crystal; space group; system; method; result; observed
wakefieldite (yttrium orthovanadate); -; +2% biaxial strain in the (100) plane; DFT-r2SCAN; calculated E_gap 3.24 eV; unstrained YVO4 (I41/amd): band gap = 3.8 eV
K2MoO4 (dipotassium molybdate); Fd-3m, cubic; on the lattice of Ag2MoO4; AM05; calculated minimum direct energy gap 4.832 eV; -
Ti3Co5Al4; Pmm2; -; DFT (LDA); net magnetic moment μ 0.03 Bohr magnetons per atom; -
Ag2Cu4Al; Imm2, orthorhombic; -; DFT-r2SCAN; density of states N(E) averaged over approximately EF ± 0.2 eV 0.270 states/eV per atom; -